CoNi3Cu4 (Cmm2) by r2SCAN+rVV10 => N(E) within ~0.2 eV of EF 0.720 states/eV per atom, spin polarization around the Fermi energy -57.23 %, largest on-site spin moment 1.919 Bohr magnetons
fluorite-type PtSn2 (Fm-3m, no. 225), -0.75% isotropic strain within the (111) plane by PET-OMat-S (machine-learned potential) => energy difference ΔE with respect to the unstrained lattice 0.170 meV per atom, average in-plane stress (σxx + σyy)/2 (tensile > 0) -0.179 GPa